Calculated properties

monoclinic Gd2Mo3O12 by r2SCAN meta-GGA → calculated E_gap 3.63 eV
CdZnTe2 [I-42d] by r2SCAN with spin-orbit coupling → signed inversion gap at the r2SCAN level (positive if normal, negative if inverted) 1.23 eV
SrGaN [P4/nmm] by r2SCAN meta-GGA → mean free path above which phonons carry half of the heat at room temperature (Boltzmann transport, r²SCAN) 3.5 nm, 4-phonon to total scattering rate ratio for heat-carrying modes (phonon BTE, r2SCAN, 300 K) 25.9 %
Y4Ga3Ge [Pmm2] by r2SCAN, from the Fermi surface → average plasma frequency ωp 2.83 eV